Computed values

[HSE06 on r²SCAN geometries] amorphous In-Zn-O with In:Zn = 1:3, O atom (bonded to 1 In and 3 Zn; 2.70 Å from the defect) at an O vacancy (charge +2; the missing O was bonded to 2 In and 2 Zn; nearest metals Zn at 2.3 Å, Zn at 2.4 Å, In at 2.5 Å, In at 2.6 Å and Zn at 2.9 Å) (remark: such values missed their lab check; a learned potential made the glass): quadrupole coupling C_Q of ¹⁷O = 1.97 MHz
[DFT (r2SCAN)] amorphous form of Ga2O3, O atom (bonded to 3 Ga; 3.53 Å from the defect) at interstitial H (charge +1; as a hydroxyl; nearest metals Ga at 2.4 Å, Ga at 2.7 Å, Ga at 3.1 Å, Ga at 3.3 Å and Ga at 3.3 Å) (remark: such values missed their lab check; a learned potential made the glass): quadrupole coupling C_Q of ¹⁷O = 6.43 MHz, field-gradient asymmetry η = 0.25